DFT results

[DFT-PBEsol] In3P2Sb [Imm2], +6.75% shear strain between [010] and [100]: average distance from each atom to its closest neighbor = 2.589 Å, minimum first-shell coordination distance d_min of P = 2.551 Å, longest P bond length in the first coordination shell = 2.583 Å